crystal	theory	result
O-covered Ru(0001) under a strain of +8%	r2SCAN (VASP, four layers)	E_ad of O at 1/4 ML coverage -3.35 eV; adsorption energy of oxygen on increasing the coverage from 1/4 to 1/2 ML -2.60 eV; energy of adsorption of additional oxygen from 1/2 up to 1 monolayer coverage -2.21 eV; adsorbate-induced work function change at 1/4 ML 0.30 eV; vertical vibrational frequency of oxygen at a coverage of 1/4 monolayer 400 1/cm
Cu Σ3(111) grain boundary (structure 2, 6-fold supercell) with C at interstitial site 1	r2SCAN (our DFT code, on a learned potential's structure)	specific resistance AR 0.4286 fΩ m²